DFT results

B2TaNbO8 [I-4m2] was studied in optB86b-vdW (remark: doubtful: it includes the strain energy of another functional's geometry), where its mixing energy relative to BNbO4 and BTaO4 in the I41/amd structure equals 0.025 meV per atom.